Simulation summary

LaPd4In2 (I4/mmm, No. 139), (101) surface plane, slab thickness = 4.4 Å by DFT (PBEsol) → surface energy 1.19 J/m2
Au3AgZn4 (R-3m, No. 166), (11-20) surface plane, slab thickness = 11.0 Å by MACE-MPA-0 (machine-learned potential) → surface energy 0.66 J/m2
CoAuCu4Sn6 (C2/m), (100) surface, 6.2 Å film by HSE06 hybrid DFT (remark: doubtful: it includes the strain energy of another functional's geometry) → surface energy 0.96 J/m2
NbPdZn2 (P4/mmm), (110) surface, 8.1 Å film by PET-MAD-S 1.6 (machine-learned potential) → surface energy 1.70 J/m2